Simulation summary

Q: What does r2SCAN give for AgZnVS3O (space group P1)?
A: The polycrystalline longitudinal sound velocity is 3.522 km s⁻¹, the transverse elastic wave velocity in the polycrystal is 1.945 km s⁻¹ and the Debye temperature from elastic constants is 233.8 K.

Q: What does HSE06 give for As1 Cd1 In1 S1 (space group R3m, #160)?
A: The a-axis lattice constant is 4.253 Å, the lattice constant c is 20.75 Å, the volumetric mass density is 5.123 g cm⁻³, the mean nearest-neighbour distance is 2.571 Å, the shortest bond length from As to its first coordination sphere is 2.602 Å and the distance from arsenic to the furthest atom in its first coordination sphere is 2.631 Å.